crystal & case & functional & remark & result \\
\hline
bare Si(001)-2×1 & band of the As-H stretch of AsH2 bonded to Si (the higher in wavenumber of 2 such; one mode per cell) at the reacting site after the step AsH3(g) → AsH2* + H* (at the two atoms of one dimer (bare Si and bare Ge)), 2.4 nm² surface cell & DFT-PBEsol & the product may have lower forms & average bond length for the stretching mode 1.538 Å \\
amorphous SiO2 with a surface OH density of 4.1 nm⁻² & band of the O-H stretch of hydrogen-bonded OH bonded to Si (mixed with the C-H stretch of CH3 bonded to N; the 3rd highest in wavenumber of 3 such; one mode per cell) at the reacting site before the step O-H* + O-SiMe2(NMe2)* → (O)2SiMe2* + HNMe2 (earlier: SiMe2(NMe2)2 binds at O-H and loses NMe2 as HNMe2), 1.5 nm² surface cell & rev-vdW-DF2 & one small patch, and a learned potential made the glass & average bond length for the stretching mode 1.015 Å \\
β-Si3N4(0001) with 6.0 NH2 and 6.0 NH per nm² & band of the symmetric N-H stretch of hydrogen-bonded NH2 bonded to N (one mode per cell) at the reacting site after the step N-MoF5* + N2H4 → N-MoF4(NHNH2)* + HF (earlier: MoF6 binds at N-H and loses F as HF; one surface proton had also moved), 1.5 nm² cell & r²SCAN+rVV10 & the product may have lower forms & average bond length for the stretching mode 1.017 Å; bond-parallel Cartesian force constant k_∥ between the two bonded atoms 39.5 eV/Å²; H-bond length d(H···F) 1.93 Å \\